Calculated properties

- Sr₂RhCoN (#123): MACE-MPA-0 (machine-learned potential) ΔHf 0.02 eV/atom